Computed values

| Compound | Functional | Remark | Result |
|---|---|---|---|
| amorphous Zr50Ti30Ba20 oxide | r2SCAN with HSE06's shift | a learned potential made the glass | calculated Tauc gap 4.58 eV; refractive index at 633 nm 2.105 |
| glassy (ZnO)0.4(SiO2)0.3(WO3)0.2(SnO2)0.1 | r2SCAN+rVV10 | a learned potential made the glass | density 4.977 g/cm³; Young's modulus 71.9 GPa; mean coordination of the cations 4.55; mean bond length 1.871 Å; formation energy -2.22 eV/atom |
| glassy Ge11Si6Te55Se28 (at.%) | r2SCAN+rVV10 | a learned potential made the glass | density 4.979 g/cm³; Young's modulus 16.8 GPa; mean coordination 2.42; mean bond length 2.582 Å; formation energy -0.0452 eV/atom |
| glassy (La2O3)0.57(Nb2O5)0.43 | r2SCAN+rVV10 | a learned potential made the glass | density 5.661 g/cm³; Young's modulus 79.1 GPa; mean coordination of the cations 6.67; mean bond length 2.312 Å; formation energy -3.42 eV/atom |
| glassy Si0.66B0.34O0.86N0.65 | DFT (r2SCAN) | a learned potential made the glass | static dielectric constant 5.62 |
| glassy Ge9Se91 (at.%) | r2SCAN+rVV10 | a learned potential made the glass | density 4.172 g/cm³; Young's modulus 11.6 GPa; mean coordination 2.18; mean bond length 2.367 Å; formation energy 0.0100 eV/atom |
| glassy Hf0.79Lu0.21O0.76N0.76 | DFT (r2SCAN) | a learned potential made the glass | static dielectric constant 22.6 |
| amorphous Al40.5Y36Si13.5Ta10 oxide | a learned potential | - | density 4.385 g/cm³; number density 77.00 atoms/nm³; mean coordination of the cations 5.279 |
| melt-quenched amorphous Co73Ta6B21 (at.%) | DFT (r2SCAN) | a learned potential made the glass | density 9.248 g/cm³; mean coordination 12.1; mean bond length 2.423 Å; formation energy -0.00293 eV/atom |
| amorphous As5Te58Se37 | DFT (r2SCAN) | a learned potential made the glass | static dielectric constant 24.5 |
| amorphous Ti39Hf31Zr19Nb11 oxide | r2SCAN+rVV10 | a learned potential made the glass | density 6.091 g/cm³; Young's modulus 129 GPa; mean coordination of the cations 6.14; mean bond length 2.040 Å; formation energy -3.44 eV/atom |
| glassy In9Si36As6Se49 (at.%) | r2SCAN with HSE06's shift | a learned potential made the glass; this method failed a lab check: Tauc gap, between like materials | calculated Tauc gap 1.61 eV |
| glassy La0.5Zr0.31Hf0.19O1.45N0.2 | r2SCAN+rVV10 | a learned potential made the glass | density 6.561 g/cm³; Young's modulus 106 GPa; mean coordination of the cations 6.35; mean bond length 2.317 Å; formation energy -3.46 eV/atom |
| glassy Ge21As39S40 (at.%) | r2SCAN+D3 | a learned potential made the glass | formation energy -0.0857 eV/atom |
| glassy Si43N50O7 (at.%, ρ = 2.838 g/cm³) | r2SCAN with HSE06's shift | a learned potential made the glass; this method failed a lab check: refractive index | refractive index at 633 nm 2.040 |
| amorphous Zr57Nb34La9 oxide | r2SCAN with HSE06's shift | a learned potential made the glass | calculated Tauc gap 4.30 eV; refractive index at 633 nm 2.223 |